## otherwise hydrogen-terminated Si(111) surface, band of the antisymmetric P-H stretch of PH2 bonded to Si (one mode per cell) at the reacting site after the step PH3(g) → PH2* + H* (at two neighbouring top atoms (bare Si and bare Si)), slab model with a cell area of 1.2 nm²
rev-vdW-DF2 results
remark: the product may have lower forms
mean length of the stretching bonds: 1.436 Å

## amorphous SiO2 with 4.1 OH per nm², band of the Si-O stretch of OH bonded to Hf and Si (mixed with the motion of the slab's own bonds; one mode per cell) at the reacting site before the step O-H* + (O)2HfCl2* → (O)3HfCl* + HCl (earlier: HfCl4 binds at O-H and loses Cl as HCl, then the grafted group loses Cl as HCl to another O-H), 1.5 nm² cell
r2SCAN+rVV10 results
remark: one small patch, and a learned potential made the glass
mean length of the stretching bonds: 1.682 Å
Cartesian force constant between the bond's two atoms (along the bond): 17.6 eV/Å²
share of the named motion in the band: 67 %